According to HSE06, tetragonal ordered Zn0.5Hg0.5S0.25Se0.75 in P-42_1m, #113 has a calculated energy band gap of 0.97 eV.